Calculated properties

According to DFT (r2SCAN), a phosphorus interstitial (P_i) in orthorhombic F3Y (remark: this charge state isn't settled) has a nearest-neighbor P-Y distance (charge state -5) of 2.67 angstrom.
According to RPBE//rev-vdW-DF2, the reaction Sc(N(CH3)2)* + H* → Sc* + HN(CH3)2* on Sc/Si-terminated ScSi(010) (axes c < a < b) (remark: this method puts whole depositions too far uphill) has a ΔrE for separately adsorbed species of 1.13 eV.
According to r2SCAN-D4//ωB97X-D3(BJ), the gas-phase protolysis In(CH3)3 + HBr → In(CH3)2Br + CH4 (remark: the same calculation in ωB97M-V missed its lab check on activation energies) has a Δ‡H at 298 K (singlet PES, referenced to separated reactants) of -14.8 kJ mol⁻¹.
At the ωB97X-D3(BJ) level, the product complex of the gas-phase ligand exchange Sn(N(CH3)2)4 + BH3 → SnH(N(CH3)2)3 + BH2N(CH3)2 (S = 0) shows an interatomic distance R(Sn-N) for the bond cleaved during the reaction of 2.35 angstrom, a MBO of the Sn–N bond that breaks in the reaction of 0.38, an interatomic distance R(B-H) for the bond cleaved during the reaction of 3.47 angstrom, a MBO of the B–H bond that breaks in the reaction of 0.00, a distance between the Sn and H atoms that become bonded in the reaction of 1.71 angstrom and a Sn-H Mayer bond order (bond formed by the reaction) of 0.95.
According to ωB97M-V/SMD//B3LYP-D4 with no outer waters, aqueous [Mn(CH2N5)2(H2O)4] (octahedral, sextet, ligand bound by 2 ring N; ligand, in any protonation state: 5-aminotetrazolate) has a highest occupied MO energy of -8.709 eV, an E(LUMO) (may correspond to a diffuse state) of 0.643 eV, a continuum-model energy of solvation of -201.8 kJ mol⁻¹ and a molecular dipole moment of 14.43 D.
According to r2SCAN+rVV10, the reaction Si-O + HBr → Si-Br + H-O of one molecule with one Si-O bond in a-La2Si2O7 (for cleavage of an individual 1.68 Å Si–O bond chosen for a low-lying transition state, target Si bearing 4 O, departing O shared by 2 Si and 1 La at 115° and 122° to that bond) (remark: a learned potential made the glass; other bonds change too; the molecule splits at another bond first) has a ZPE correction to the reaction energy (from the gas-phase molecule and pristine glass) of 0.15 eV.
According to HSE06 ΔSCF, an O atom (bonded to 1 Ga at 1.85 Å and 2 In at 2.12 to 2.20 Å; 4.6 Å from the defect's centre; 4.6 Å into the amorphous InGaZnO4 from the interface) at an O vacancy (charge 0; 0.9 Å into the amorphous InGaZnO4 from the interface) in a stack of amorphous InGaZnO4 capped with amorphous HfO2 (remark: atoms' shifts narrowly missed their lab check; one small model of the interface) has an O 1s core-level shift with respect to the mean binding energy in the interior of a-InGaZnO4 without the defect of -0.08 eV.
At the HSE06 ΔSCF on r2SCAN+rVV10 geometries level, a surface Ti atom (bonded to 2 F and 4 O, and to O of the adsorbate; 1.5 Å below the adsorbate-free surface's top heavy atom) beside intact adsorbed MeOH on fluorinated anatase TiO2(101), with 5.2 terminal F and 5.2 bridging F per nm² (coverage 0.86 per nm²) (remark: its lab check passed, but had no case like this; its calibration, in a metal, may not carry over; functionals disagree widely; less sure for a transition metal in a compound) shows an EB(Ti 2p3/2) (adsorbate-free surface E_vac = 0, calibrated to one experimental line) of 466.31 eV.
At the r2SCAN+rVV10 level, a shorted capacitor of wurtzite Al0.67Sc0.33N (0001) between Pt(111) electrodes (8 cation planes thick, ordered alloy with zigzag chains of the rarer cation, fcc Pt strained to fit the film, abrupt single-domain model, with Hf in place of all the outermost cations at its top interface, polarized toward the top interface) (remark: not checked against measurements) shows an out-of-plane polarization at the film center normalized to the bulk value of 95 %.
According to harmonic transition-state theory on rev-vdW-DF2, the reaction AlH(Cp)* → AlH* + (Cp)* on Al-terminated D023-ZrAl3(110) (remark: this method missed its lab check on barriers) has a log10 of the forward rate coefficient in s⁻¹ at 200 °C of 7.8, a log10 of the forward rate coefficient in s⁻¹ at 300 °C of 8.7, a log10 of the forward rate coefficient in s⁻¹ at 400 °C of 9.3 and a log10 of the reverse rate constant in s⁻¹ at 300 °C, per site at unit coverages of 10.1.
At the optB88-vdW//rev-vdW-DF2 level, atomic H adsorbed on Ni/Si-terminated NiSi(111) precovered with 1.9 Me-amd per nm² (1.54 nm² cell, Me-amd: N,N'-dimethylacetamidinate) (remark: the same calculation in rev-vdW-DF2 missed its lab check on clean surfaces; the search may have missed a lower arrangement of the layer; the clean surface's cell may differ in width) shows an E_ads − E_ads(clean surface), positive if weaker of 0.06 eV.
According to r2SCAN molecular dynamics, a PKA on the S sublattice of S2W (2H, bonded to 3 W, 150-atom periodic cell, 0 K, lattice optimised with r2SCAN+rVV10, four-index PKA direction [-0.18 -0.82 1 0.12], 50° from the closest bond, path 0.8 Å from the W atom lying 3.9 Å ahead, ER = 11.9 eV (single run)) has a ΔE_pot at 42.22 fs (relative to the pristine crystal) of 8.87 eV, a ΔE_pot at 60.51 fs (relative to the pristine crystal) of 10.15 eV, a ΔE_pot at 92.26 fs (relative to the pristine crystal) of 9.45 eV, a ΔE_pot at 133.67 fs (relative to the pristine crystal) of 9.43 eV, a ΔE_pot at 199.03 fs (relative to the pristine crystal) of 10.03 eV and a ΔE_pot at 294.58 fs (relative to the pristine crystal) of 9.33 eV.
At the LAK on r2SCAN geometries level, a Zn atom (with a share of the trapped electrons; neighbours O at 1.95 and 2.04 Å; H at 1.74 Å; nearest metal In at 2.57 Å; 1.15 Å from the defect) at an O vacancy holding one H (charge -1; as H on metal; the missing O was bonded to 1 In and 2 Zn; nearest metals Zn at 1.2 Å, In at 1.8 Å, Zn at 2.0 Å, Zn at 3.2 Å and Zn at 3.3 Å) in a-In–Ga–Zn–O with cation ratio In:Ga:Zn = 2:1:3 (remark: such values missed their lab check; a learned potential made the glass; it may ionize in a larger cell; metals trap two of the electrons, and in HSE06 such forms are almost never as stable as charge +1) shows a C_Q(⁶⁷Zn) of -17.7 MHz and a η (EFG) of 0.29.
At the HISS level, a vacancy–germanium defect pair (VC–GeSi) in 4H-CSi (at the hexagonal Si site and the quasi-cubic C site, total magnetic moment 0 μB (charge 0) and 1 μB (charge -1), metastable state of charge -1) (remark: such values missed their lab check) shows a luminescence band width at 0 K for capture of a hole by the defect with charge -1 of 0.40 eV.
At the rev-vdW-DF2 level, Ru replacing Ti at the bilayer graphene/C54 TiSi2(001) coincidence interface (one solute atom every 0.59 nm², surface cells coinciding 1:4, rotation angle 0.1°, graphene strained -2.8%/-3.4%, a-shortest, c-longest axis setting) (remark: not checked against measurements; an idealized interface, with no sites tried inside the graphene) shows a minimum segregation energy over all sites, relative to a substitutional site in bulk TiSi2 (negative if bound) of -0.35 eV.
At the rev-vdW-DF2 level, the reaction Ir(CH2CHCHCH2)(Cp)* → Ir(Cp)* + CH2CHCHCH2* on Ir(111) precovered with 1.9 (Cp) per nm² (slab cell with a surface area of 1.61 nm²) (remark: the layer has a lower arrangement that the search missed; DFT didn't follow the whole path) shows an Ir–C distance in the transition state, breaking bond of 2.10 angstrom, a ν‡ (magnitude of the imaginary frequency, fixed slab) of 258 cm^-1, a q_ads(TS), net Bader charge of 0.17 e and a ΔZPE‡ (forward) of -0.16 eV.
At the hybrid DFT (HSE06) level, a vacancy–carbon defect pair (VN–CB) in h-BN (P6_3/mmc, hexagonal) (at the measured lattice, charge +1, spin 1/2, about C2v symmetry, nucleus: N with 3 B at 1.42 to 1.45 Å, 4.03 Å from the atom with the most spin, mean of 2 alike) shows a ¹⁴N isotropic hyperfine coupling constant of 10.6 MHz, a dipolar hyperfine coupling T of ¹⁴N (A∥ = A_iso + 2T) of 1.51 MHz, an e²Qq/h (¹⁴N) of -0.37 MHz, a quadrupole asymmetry parameter of 0.23, a ∫(ρ↑ − ρ↓) dV over the atom's Voronoi cell of 0.020 electrons and a Ns↑ − Ns↓ in the atom's PAW sphere of 0.004 electrons.
At the RPBE on rescaled r2SCAN geometries level, an unsupported 0.22-nm-thick nanosheet with (100) faces, made of cubic CTa (Fm-3m, cubic) (1 monolayer) (remark: this method missed its lab check on elements' work functions) shows a WF of 4.45 eV.
At the DFT (LDA) level, a (001) superlattice of perovskite CaTiO3 and CaZrO3 (1 and 1 cation planes in turn, stress-free, space group P21, pseudocubic axes a ≤ b) (remark: the same calculation in r2SCAN+rVV10 missed its lab check; the cell is polar, so this may be a frozen ferroelectric's response) shows a frequency of the soft mode polarized along a of 68 cm^-1, a frequency of the soft mode polarized along b of 129 cm^-1, a soft-mode frequency ωs in the c direction of 184 cm^-1, a fractional soft-mode contribution to ε_ion along a of 0.14, a relative weight of the soft mode in the phonon part of the permittivity (E ∥ b) of 0.10 and a fraction of the c-axis ionic permittivity due to the soft mode of 0.14.
According to optB88-vdW//rev-vdW-DF2, the surface reaction SiH2Cl2* → SiHCl2* + H* over CoSi(100) (Co/Si termination) at a Me-amd coverage of 3.2 per nm² (1.56 nm² cell, Me-amd: N,N'-dimethylacetamidinate) (remark: not checked against measurements; it may split as it lands; the layer rearranges into a lower form than its reference; the layer has a lower arrangement that the search missed) has a ΔrE for separately adsorbed species of -0.41 eV.
According to r2SCAN+rVV10, perovskite BaZrO3 with 2 substitutional Sc_Zr and 1 V_O in 8 formula units (most favorable arrangement found, cell and ions relaxed, space group P4/mmm, referred to pseudo-cubic axes a ≤ b ≤ c) (remark: this method missed its lab check; functionals disagree on whether it's polar; its symmetry isn't settled) has a frequency of the soft mode polarized along a of 124 cm^-1, a frequency of the soft mode polarized along b of 124 cm^-1, a soft-mode frequency ωs in the c direction of 105 cm^-1, a fractional soft-mode contribution to ε_ion along a of 0.34, a relative weight of the soft mode in the phonon part of the permittivity (E ∥ b) of 0.34 and a fraction of the c-axis ionic permittivity due to the soft mode of 0.55.
According to r2SCAN on r2SCAN+rVV10 geometries, a substrate-free Hf0.5Zr0.5O2 film 6 cation layers thick, cut parallel to the (100) plane of the antipolar Pbca crystal (indexed with a = 10.0 Å, b = 5.2 Å, c = 5.1 Å, alternating Hf/Zr planes, -1.5% in-plane biaxial strain, unpassivated) (remark: not checked against measurements; it may have no barrier to the lower form; only metastable) has a surface energy σ (mean of both faces, relative to the equally strained crystal) of 2.03 J/m2, an excess energy over the strain-free bulk monoclinic polymorph (P21/c) of 611.6 meV per cation and an absolute vacuum-level difference between the two surfaces of 0.40 eV.
According to r2SCAN on HSE06 geometries, an oxygen–titanium defect pair (O_i–Ti_Hf) in orthorhombic HfO2 (Pca2_1, orthorhombic) (charge +1, spin 1/2, about C1 symmetry, nucleus: Hf with 7 O at 2.03 to 2.25 Å, 4.61 Å from the atom with the most spin) (remark: this charge is never the stable one; the electron may be partly the host's own; the isotropic part lacks core polarization) has an isotropic hyperfine coupling constant of ¹⁷⁷Hf of 4.70 MHz and a ¹⁷⁷Hf dipolar HFC A_dip (A∥ = A_iso + 2A_dip) of 0.72 MHz.
At the r2SCAN ΔSCF on r2SCAN+rVV10 geometries level, a C atom (in C4H12N2Sn; bonded to 3 H and N; one of 4 alike) of the adsorbed product of the step O-H* + O-Sn(NMe2)3* → (O)2Sn(NMe2)2* + HNMe2 (earlier: Sn(NMe2)4 binds at O-H and loses NMe2 as HNMe2) on a-InGaZnO4 (6.9 OH/nm²) (surface coverage 0.86 nm⁻²) (remark: not checked against measurements; one small patch, and a learned potential made the glass; the surface is metastable, as it has a lower form; the product may have lower forms) shows a shift in C 1s binding energy from that of C bonded to 3 H and N in tetrakis(dimethylamido)tin(IV) vapour of -1.02 eV, an initial-state C 1s CLS (ref.: C bonded to 3 H and N in gas-phase Sn(NMe2)4) of -0.24 eV and a screening contribution to the C 1s binding-energy shift relative to C bonded to 3 H and N in tetrakis(dimethylamido)tin vapour of -0.78 eV.
At the ωB97X-D3(BJ) level, the TS of the protolysis SiHF3(g) + H2(g) → SiH2F2(g) + HF(g) (S = 0 pathway) shows a d(Si–F) of the breaking bond of 1.90 angstrom, a Mayer bond order for the Si-F bond being cleaved of 0.57, a breaking H–H bond length of 0.99 angstrom, a Mayer bond-order index for the dissociating H-H bond of 0.42, a length of the developing silicon–hydrogen bond of 1.67 angstrom and a Si–H Mayer bond order (forming bond) of 0.53.
According to PBEsol on rescaled r2SCAN geometries, an unsupported 0.59-nm-thick nanosheet with (101) faces, made of tetragonal MoSi2 (I4/mmm, tetragonal) (6-atomic-layer slab, Si-terminated on both sides, unrelaxed spacing of 0.99 Å to the subsurface Mo layer, ordered N adlayer of 7.4 atoms/nm² on the top surface) (remark: not checked against measurements; partly reconstructed from the ideal cut) has an E_ads per N atom (vs. ½ N2, negative = exothermic, ZPE excluded) of -0.69 eV.
According to DFT (r2SCAN), t-HfO2 (space group P42/nmc) co-doped with 3.12% Al and 3.12% Y on cation sites plus 1.56% compensating V_O per O site (relaxed lattice parameters and positions (zero stress), one Hf30AlYO63 SQS, no configurational averaging) (remark: not checked against measurements; the tetragonal cell is distorted, and is tetragonal only on average) has an average high-frequency dielectric constant ε∞ of 4.60.
At the HSE06 ΔSCF on r2SCAN+rVV10 geometries level, a Hf atom (in C7H11HfN; bonded to N and 5 C, and to 3 O of the surface) of the adsorbed product of the step O-H* + O-Hf(C5H5)(NMe2)2* → (O)2Hf(C5H5)(NMe2)* + HNMe2 (earlier: HfCp(NMe2)3 binds at O-H and loses NMe2 as HNMe2) on hydroxylated m-ZrO2(001) at a bridging OH coverage of 7.5 nm⁻² (surface coverage 0.93 nm⁻²) (remark: not checked against measurements; the product may have lower forms; less sure for a transition metal in a compound) shows a Hf 4f7/2 core-electron binding energy shift (ΔCEBE) from Hf attached to 3 N and 5 C in gaseous (C5H5)Hf[N(CH3)2]3 of 0.79 eV.
At the LAK on r2SCAN geometries level, an O atom (bonded to 4 In; 3.34 Å from the defect) at an O vacancy (charge +2; the missing O was bonded to 3 In and 1 Ga; nearest metals In at 2.1 Å, Ga at 2.4 Å, In at 2.5 Å, In at 2.7 Å and Ga at 3.3 Å) in amorphous In-Ga mixed oxide with a molar In-to-Ga ratio of 3:1 (remark: such values missed their lab check; a learned potential made the glass) shows a ¹⁷O quadrupole coupling C_Q (eQV_zz/h) of -2.18 MHz.
According to r2SCAN+rVV10, the reaction O-H* + O-Zr(NMe2)3* → (O)2Zr(NMe2)2* + HNMe2 (later ligand exchange; following O-H* + Zr(NMe2)4 → O-Zr(NMe2)3* + HNMe2; the grafted Zr is bonded to one O and one OH of the surface) on α-cristobalite SiO2(101) surface with 4.9 single silanol groups/nm² (A_cell = 1.63 nm²) (remark: the starting surface has a lower form) has an equilibrium length of the product's newly created Zr-O bond of 2.00 angstrom.
At the DFT (r2SCAN) level, InAs (F-43m) (in tension along [221], other stresses relaxed) shows a true stress in tension at 15% strain of 9.21 GPa, a true stress in tension at 17.5% strain of 9.82 GPa, a true stress in tension at 20% strain of 10.1 GPa, a true stress in tension at 22.5% strain of 10.0 GPa and a true stress in tension at 25% strain of 8.63 GPa.
According to LAK on r2SCAN geometries, bulk ZnSe (F-43m) in which 3.12% of the selenium sites are occupied by arsenic (impurity density 6.9×10²⁰ cm⁻³) (neutral dopants in a periodic supercell, undoped r2SCAN lattice parameters, without SOC) (remark: not checked against measurements) has a rigid-band EV − EF of the undoped host at the same hole density of 0.141 eV and a density of states at EF with the host bands unperturbed and EF shifted to give the same hole concentration of 7.4e+21 per eV per cm³.